Calculated properties

One Br atom captured by the Al monovacancy in Al2Pt [Fm-3m, cubic] (Br with 4 Pt and 6 Al neighbors, incl. vacancy formation, μ_Br from HBr with H2 released, μ_Al from pure Al) was studied in DFT (r2SCAN) (remark: not checked against measurements), where its heat of solution without zero-point correction equals 3.11 eV and its dissolution energy including zero-point vibrational energy equals 3.10 eV.
Within DFT (r2SCAN), K on Si's site in TiSi2 [Fddd] (remark: not checked against measurements) is found to have a K impurity formation energy, referenced to bulk K and bulk Si of 5.49 eV.
The chromium interstitial (Cr_i) in Ti [P6_3/mmc, hexagonal] was studied in DFT (r2SCAN) (remark: not checked against measurements), where its dissolution energy of Cr, referenced to bulk Cr equals 2.35 eV.
Iridium on the aluminum site (Ir_Al) in AlOs [Pm-3m, cubic] was studied in DFT (r2SCAN) (remark: not checked against measurements), where its Ir impurity formation energy, referenced to bulk Ir and bulk Al equals 2.09 eV.
an extra Mo atom in amorphous TeO2 (charge +4, Fermi level at mid-gap, mean over cells' lowest sites) was studied in DFT (r2SCAN) (remark: not checked against measurements; a learned potential made the glass), where its dissolution energy relative to bulk Mo equals -0.89 eV and its formation energy with μ_Mo set to the energy of an isolated Mo atom equals -6.50 eV.
Re on Mo's site in Mo2C [Pbcn] was studied in optB86b-vdW on r2SCAN geometries (remark: not checked against measurements), where its Re impurity formation energy, referenced to bulk Re and bulk Mo equals 0.55 eV.
The sulfur interstitial (S_i) in Al2Au [Fm-3m, cubic] (most stable, S-for-Au kick-out, S surrounded by 4 Al, host Au relaxed off lattice sites, μ_S from H2S with loss of H2) was studied in DFT (r2SCAN) (remark: not checked against measurements; the lowest interstitial has a host atom off its site, which may take a high barrier to reach; in the undisturbed crystal it would dissolve less, bind to vacancies more strongly and perhaps move faster), where its heat of solution without zero-point correction equals 1.89 eV and its dissolution energy including zero-point vibrational energy equals 1.79 eV.
Within PBEsol on r2SCAN geometries, a single interstitial Zn atom in a-La2O3 (defect charge +1, EF at mid-gap, mean over cells (lowest-energy site in each)) (remark: not checked against measurements; a learned potential made the glass; charge or spin leaves the guest in some cells; the glass settled further in some cells) is found to have a dissolution energy relative to bulk Zn of 0.66 eV and a formation energy with μ_Zn set to the energy of an isolated Zn atom of -0.92 eV.
Within optB86b-vdW on r2SCAN geometries, gallium on the silicon site (Ga_Si) in RuSi [Pm-3m, cubic] (remark: not checked against measurements; may not be converged with the cell's size) is found to have a Ga impurity formation energy, referenced to bulk Ga and bulk Si of 0.21 eV.
The antimony interstitial (Sb_i) in V2N [P-31m, trigonal] was studied in PBEsol on r2SCAN geometries (remark: not checked against measurements), where its dissolution energy of Sb, referenced to bulk Sb equals 7.13 eV.
Within DFT (r2SCAN), one P atom captured by the Si monovacancy in VSi2 [P6_222, hexagonal] (P coordination: 5 V + 9 Si, incl. E_f of the Si vacancy, μ_P from P2(g), μ_Si from elemental Si) (remark: not checked against measurements) is found to have a heat of solution without zero-point correction of -1.04 eV and a dissolution energy including zero-point vibrational energy of -1.01 eV.
an extra Co atom in amorphous SiO2 of low density (charge -1, Fermi level at mid-gap, mean over cells' lowest sites) was studied in DFT (r2SCAN) (remark: not checked against measurements; the glass is a bond-switching model), where its dissolution energy relative to bulk Co equals 5.21 eV and its formation energy with μ_Co set to the energy of an isolated Co atom equals 0.59 eV.
a single interstitial Nb atom in a-Pd80Si20 (atom relaxed after insertion at the largest voids, unweighted mean over sites) was studied in PBEsol on r2SCAN geometries (remark: not checked against measurements; a learned potential made the glass), where its dissolution energy relative to bulk Nb equals -0.09 eV.
Osmium on the carbon site (Os_C) in MoC [P-6m2, hexagonal] (element-rich limits at μi = μi(pure element) or where a vacancy formation energy reaches zero, other compounds neglected) was studied in optB86b-vdW on r2SCAN geometries (remark: not checked against measurements), where its Os impurity formation energy in the Mo-rich limit, referenced to bulk Os equals 6.96 eV and its Os impurity formation energy in the C-rich limit, referenced to bulk Os equals 7.41 eV.
Chromium on the nickel site (Cr_Ni) in NiSi2 [Fm-3m, cubic] (element-rich limits at μi = μi(pure element) or where a vacancy formation energy reaches zero, other compounds neglected) was studied in optB86b-vdW on r2SCAN geometries (remark: not checked against measurements), where its Cr impurity formation energy in the Ni-rich limit, referenced to bulk Cr equals 0.69 eV and its Cr impurity formation energy in the Si-rich limit, referenced to bulk Cr equals -0.30 eV.
Within DFT (r2SCAN), Au on C's site in WC [P-6m2] (rich limits set by the pure elements or spontaneous vacancies, ignoring other compounds) (remark: not checked against measurements) is found to have an Au impurity formation energy in the W-rich limit, referenced to bulk Au of 9.51 eV and an Au impurity formation energy in the C-rich limit, referenced to bulk Au of 9.97 eV.
Within DFT (r2SCAN), iridium on the silicon site (Ir_Si) in TaSi2 [P6_222, hexagonal] (element-rich limits at μi = μi(pure element) or where a vacancy formation energy reaches zero, other compounds neglected) (remark: not checked against measurements) is found to have an Ir impurity formation energy in the Ta-rich limit, referenced to bulk Ir of 0.24 eV and an Ir impurity formation energy in the Si-rich limit, referenced to bulk Ir of 0.93 eV.
Niobium on the titanium site (Nb_Ti) in AlTi2C [P6_3/mmc, hexagonal] was studied in RPBE on r2SCAN geometries (remark: not checked against measurements), where its Nb impurity formation energy, referenced to bulk Nb and bulk Ti equals 0.20 eV.
In on N's site in TaN [P-62m] was studied in optB86b-vdW on r2SCAN geometries (remark: not checked against measurements; may not be converged with the cell's size), where its heat of solution of indium (references: bulk In, N2) equals 11.69 eV.
Rh on Mo's site in MoN [Pnma] was studied in RPBE on r2SCAN geometries (remark: not checked against measurements; the perfect host can distort, which makes this less sure), where its Rh impurity formation energy, referenced to bulk Rh and bulk Mo equals 2.24 eV.
Within DFT (r2SCAN), zirconium on the aluminum site (Zr_Al) in AlIr [Pm-3m, cubic] (remark: not checked against measurements; the ideal crystal is unstable in this method; a structure wasn't relaxed in its final electronic state) is found to have a Zr impurity formation energy, referenced to bulk Zr and bulk Al of 1.11 eV.
Gold on the carbon site (Au_C) in Ta2C [P-3m1, trigonal] (element-rich limits at μi = μi(pure element) or where a vacancy formation energy reaches zero, other compounds neglected) was studied in DFT (r2SCAN) (remark: not checked against measurements), where its Au impurity formation energy in the Ta-rich limit, referenced to bulk Au equals 6.24 eV and its Au impurity formation energy in the C-rich limit, referenced to bulk Au equals 8.43 eV.
Rhenium on the silicon site (Re_Si) in CoSi2 [Fm-3m, cubic] was studied in DFT (r2SCAN) (remark: not checked against measurements), where its Re impurity formation energy, referenced to bulk Re and bulk Si equals 0.73 eV.
an excess Be atom dissolved in porous OSG (SiCOH) at two methyl groups per three Si (defect charge +1, EF at mid-gap, mean over cells (lowest-energy site in each)) was studied in PBEsol on r2SCAN geometries (remark: not checked against measurements; the glass is a bond-switching model), where its dissolution energy relative to bulk Be equals 2.00 eV and its formation energy with μ_Be set to the energy of an isolated Be atom equals -1.98 eV.
Within optB86b-vdW on r2SCAN geometries, a palladium substitutional (Pd_Zr) in Zr [P6_3/mmc, hexagonal] (remark: not checked against measurements) is found to have a dissolution energy of Pd, referenced to bulk Pd of -0.67 eV.
The iron interstitial (Fe_i) in Mo3Si [Pm-3n, cubic] was studied in RPBE on r2SCAN geometries (remark: not checked against measurements), where its dissolution energy of Fe, referenced to bulk Fe equals 4.53 eV.
Within RPBE on r2SCAN geometries, iron on the titanium site (Fe_Ti) in TiSi [Pnma, orthorhombic] (remark: not checked against measurements) is found to have a Fe impurity formation energy, referenced to bulk Fe and bulk Ti of 2.06 eV.
Ti on Ni's site in Ni3Si [Pm-3m] (rich limits set by the pure elements or spontaneous vacancies, ignoring other compounds) was studied in PBEsol on r2SCAN geometries (remark: not checked against measurements), where its Ti impurity formation energy in the Ni-rich limit, referenced to bulk Ti equals -0.02 eV and its Ti impurity formation energy in the Si-rich limit, referenced to bulk Ti equals -0.73 eV.
Within DFT (r2SCAN), calcium on the aluminum site (Ca_Al) in Al3Nb [I4/mmm, tetragonal] (most favorable crystallographically distinct site) (remark: not checked against measurements) is found to have a Ca impurity formation energy, referenced to bulk Ca and bulk Al of 2.64 eV.
Within RPBE on rescaled r2SCAN geometries, one Br atom captured by the W monovacancy in WN [Pm-3m, cubic] (V_W-trapped Br, 3 W/7 N coordination, host N relaxed away from lattice sites, V_W formation counted, referenced to Br2(g) and pure W) (remark: not checked against measurements) is found to have a heat of solution without zero-point correction of 5.01 eV and a solution energy including r2SCAN zero-point energy of 5.04 eV.
Manganese on the tungsten site (Mn_W) in W2C [P-31m, trigonal] was studied in PBEsol on r2SCAN geometries (remark: not checked against measurements), where its Mn impurity formation energy, referenced to bulk Mn and bulk W equals 0.22 eV.
Within PBEsol on r2SCAN geometries, an extra Pt atom in amorphous Ni50Zr50 (relaxed from the largest voids, mean over sites) (remark: not checked against measurements; a learned potential made the glass) is found to have a dissolution energy relative to bulk Pt of -1.49 eV and a solution energy at the saddle point of the lowest-barrier hop, relative to bulk Pt of -0.35 eV.